Simulation summary

Within r²SCAN molecular dynamics, one impact of a neutral 50 eV Ar atom on Si(100)-(2×1), with one Cl on each dimer atom (incident at 75° from the normal, on a line that passes 0.97 Å from Cl 1.9 Å above the top and 0.70 Å from Cl 1.9 Å above the top, slab at 0 K, depths below the host's highest atom, negative above it) (remark: one trajectory, not a mean) is found to have a ΔE_pot at 537.4 fs of 1.14 eV.

The recoil ejection of H2O from the surface of (101) face of α-cristobalite SiO2 carrying 4.9 F per nm² and then 1.2 added HF per nm² (E_recoil = 0.2623 eV applied to H2O as a whole along the outward surface normal, no covalent bond to the surface, O 0.46 Å below the topmost atom, 1.63 nm² surface cell, 0 K, one trajectory) was studied in r²SCAN molecular dynamics (remark: may be off, as the trajectory didn't conserve energy well), where its ΔE_pot at 31.3 fs equals 0.03 eV, its ΔE_pot at 62.8 fs equals 0.05 eV, its ΔE_pot at 97.3 fs equals 0.05 eV, its ΔE_pot at 133.3 fs equals 0.06 eV and its ΔE_pot at 169.3 fs equals 0.06 eV.

Within r²SCAN molecular dynamics, the recoil ejection of HfCl from the surface of amorphous HfO2 with 6.7 OH per nm², then modified (added HCl: 0.8 per nm²) (COM kick to HfCl along the outward normal, E_recoil = 20.41 eV, 6 Hf-O bonds to slab, group's Hf at depth 3.26 Å from topmost atom, A_cell = 1.19 nm², T = 0 K, one run) (remark: may be off, as the trajectory didn't conserve energy well; a learned potential made the glass) is found to have a ΔE_pot at 13.3 fs of 2.39 eV, a ΔE_pot at 25.3 fs of 4.85 eV, a ΔE_pot at 41.8 fs of 7.38 eV, a ΔE_pot at 59.8 fs of 8.75 eV, a ΔE_pot at 79.3 fs of 10.43 eV and a ΔE_pot at 101.8 fs of 11.08 eV.

One impact of a neutral 5 eV H atom on pristine tungsten (110) surface (normally incident, aimed 0.87 Å from a top-layer W atom and 0.84 Å from one 2.1 Å deep, substrate temperature 0 K, depths relative to the highest substrate atom, negative above it) was studied in r²SCAN molecular dynamics (remark: one trajectory, not a mean; leaves out the loss to the electrons, which may be larger), where its ΔE_pot at 81.6 fs equals 0.10 eV.

Within r²SCAN molecular dynamics, the recoil ejection of F from the surface of initially clean Al(111) with 21.8 F atoms added per nm² (one trajectory with 9.782 eV imparted along the outward normal to the topmost atom, F, held to the surface by 2 F-Al bonds, 0.83 nm² surface cell at 0 K) (remark: the fragment may still share charge with the slab where its flight was stopped) is found to have a ΔE_pot at 5.53 fs of 1.30 eV, a ΔE_pot at 11.71 fs of 3.37 eV, a ΔE_pot at 17.67 fs of 4.76 eV, a ΔE_pot at 26.07 fs of 5.93 eV, a ΔE_pot at 36.06 fs of 6.63 eV and a ΔE_pot at 45.71 fs of 6.87 eV.

One impact of a neutral 25 eV Ar atom on pristine copper (110) surface (normally incident, aimed 1.25 Å from a top-layer Cu atom and 1.01 Å from one 1.1 Å deep, substrate temperature 0 K, depths relative to the highest substrate atom, negative above it) was studied in r²SCAN molecular dynamics (remark: one trajectory, not a mean), where its ΔE_pot at 174.7 fs equals 10.99 eV.